DFT results

compound	space group	case	theory	remark	maximum zone-center phonon frequency (no LO-TO splitting) [1/cm]
hexagonal manganese diboride	P6/mmm, No. 191	-3.6% biaxial strain in the (11-20) plane, other dimensions held	r2SCAN	not the ground state; without LO-TO splitting	874